First-principles data

Task: estimate the rVV10 result for the magnesium gallium telluride MgGa₂Te₄ (space group R3̄m).
Answer: lowest optical-branch frequency at the BZ center (negative for an imaginary mode) 24.52 cm⁻¹

Task: estimate the HSE06 result for a vanadium-for-Mo substitution (site 2 of 2) in calcium molybdenum oxide Ca₃MoO₆ (space group R3̄) (site fraction 1/4).
Answer: calculated largest spacing between adjacent energy levels near the Fermi level 2.806 eV, calculated HOMO-LUMO gap 0.920 eV, total spin moment m_s of the cell 1 μB and maximum local spin moment 0.177 μB

Q: What does HSE06 give for ordered Cd₀.₈Zn₀.₂Se₀.₄Te₀.₆ (space group R3m)?
A: The calculated energy gap is 1.15 eV.

Q: What does r²SCAN give for a Si-for-Ga substitution (SiGa) (site 1 of 3) in ordered Sc₀.₂₅In₀.₃₇₅Ga₀.₃₇₅N (space group P3m1) (site fraction 1/12)?
A: The lattice constant a is 3.395 Å, the c-axis lattice parameter is 21.91 Å, the mean dopant–neighbour distance over the 4 closest atoms is 1.833 Å and the ΔV_atom/V_atom is -0.218 %.

Task: estimate the HSEsol result for the Rh-Cu compound Rh₈Cu (space group I4/mmm).
Answer: calculated energy gap 0.00 eV

Q: What does PBEsol give for the (010) surface of K2HgTe2 (space group C2/m) (14.1 Å film)?
A: The calculated direct band gap is 1.659 eV.

Task: estimate the HISS+SOC result for TlCu3Se2 (space group C2/m).
Answer: calculated direct band gap 1.282 eV

Task: estimate the r²SCAN result for the scandium gallium germanide Sc₄Ga₃Ge (space group Pmm2).
Answer: density of electronic states g(E) within roughly 0.4 eV on either side of the Fermi level 0.660 states/eV per atom

Task: estimate the PBEsol result for ordered Cs₀.₅K₀.₅ZnSb₀.₅P₀.₅ (space group C2/m).
Answer: ΔE_f -0.38 eV atom⁻¹

Task: estimate the PBEsol result for neutral H in an interstitial position (Hᵢ) in Nb-Ga-Sn compound Nb₁₀Ga₃Sn₃ (space group P1) (pure-element reservoirs, 32-atom supercell).
Answer: formation energy E_f -0.47 eV

Task: estimate the SevenNet-0 (machine-learned potential) result for the calcium yttrium gallium oxide CaY₂GaO (space group P4/mmm).
Answer: elastic constant C44 28.08 GPa, Voigt-Reuss-Hill Poisson ratio ν_VRH 0.301, polycrystalline longitudinal sound velocity 5.252 km/s, aggregate shear-wave velocity V_S 2.800 km/s and elastic-constant Debye temperature T_D 338.8 K

Q: What does r²SCAN give for a Mn-for-Cu substitution (MnCu) in neptunium copper germanide NpCu₂Ge₂ (space group I4/mmm) (site fraction 1/10)?
A: The total spin moment m_s of the cell is 23.34 μB and the maximum local spin moment is 3.861 μB.

Task: estimate the HSE06 result for the Ir-Rh-Pd compound IrRhPd (space group P3̄m1).
Answer: calculated energy gap 0.00 eV

Task: estimate the HSE06 result for an As-for-Te substitution (AsTe) (site 1 of 5) in Pb₆SnSe₂Te₅ (space group I4mm) (with 4% arsenic) (remark: doubtful: the cells may differ in a second way, such as a distortion that only some of them made, so their differences needn't come from the stated change).
Answer: calculated largest spacing between adjacent energy levels near the Fermi level 0.822 eV

Q: What does PBEsol give for a Sb-for-Sn substitution (SbSn) in Au-Sn-Bi compound AuSnBi (space group P3m1) (site fraction 1/9)?
A: The substitution energy E_sub is 0.03 eV.

Task: estimate the HSE06 result for a neutral vacant Sn site (VSn) in Zr-Co-Sn compound Zr₆CoSn₂ (space group P6̄2m) (supercell size: 27 atoms) (remark: doubtful: a missing or small moment may come from starting with too little spin, or none).
Answer: density of electronic states g(E) within roughly 0.4 eV on either side of the Fermi level 0.739 states/eV per atom